First-principles data

MS1 run on tetragonal GaAl₃Sb₄ [I4̄2m, no. 121], Te incorporated on the Sb sublattice, 1-in-20 replacement (remark: doubtful: it includes the strain energy of another functional's geometry) finished: ΔE_sub = 0.39 eV
DFT (r2SCAN) run on monoclinic Fr₂ZnTe₂ [C2/c, no. 15], I incorporated on the Te sublattice, 1-in-12 replacement (remark: doubtful) finished: ΔE_sub = 0.65 eV
hybrid DFT (HSE06) run on W₂S₃Te, Nb incorporated on the W sublattice (next to 5 S and 1 Te) in a sheet, 1-in-12 replacement (remark: doubtful: it includes the strain energy of another functional's geometry) finished: ΔE_sub = -0.76 eV
hybrid DFT (HSE06) run on wurtzite ZnO [P63mc], Se substituting for Zn, 1 in 18 finished: ΔE_sub = 5.13 eV
r2SCAN+rVV10 run on Fr2NaAlCl6 [Fm-3m], Ca substituting for Na, 1 in 4 finished: ΔE_sub = 0.74 eV
DFT (LDA) run on hexagonal Zr₃C₂S [P6₃/mmc, no. 194], N incorporated on the C sublattice, 1-in-16 replacement (remark: doubtful: it includes the strain energy of another functional's geometry) finished: ΔE_sub = -2.28 eV
DFT (r2SCAN) run on monoclinic Rb₂SiS₃ [C2/m, no. 12], Sr incorporated on the Rb sublattice (5-fold site), 1-in-12 replacement finished: ΔE_sub = 0.48 eV
DFT (r2SCAN) run on tetragonal Rb₂TeCl₂Br₄ [I4/m, no. 87], Sb incorporated on the Te sublattice, 1-in-4 replacement finished: ΔE_sub = -0.68 eV
hybrid DFT (HSE06) run on monoclinic YHOS [P2₁/m, no. 11], Zr incorporated on the Y sublattice, 1-in-8 replacement (remark: doubtful: it includes the strain energy of another functional's geometry) finished: ΔE_sub = 2.38 eV
SCAN+rVV10 run on orthorhombic Ga₇BAs₄Sb₄ [Amm2, no. 38], In incorporated on the Ga sublattice (site 3 of 5), 1-in-14 replacement (remark: doubtful: it includes the strain energy of another functional's geometry) finished: ΔE_sub = 0.25 eV
DFT-PBEsol run on rutile vanadium(IV) oxide, Sn incorporated on the vanadium sublattice, 1-in-8 replacement finished: ΔE_sub = 2.71 eV
DFT (LDA) run on Ga7AlP7As [Cm], N substituting for P (site 1 of 7), 1 in 14 (remark: doubtful: it includes the strain energy of another functional's geometry) finished: ΔE_sub = 0.25 eV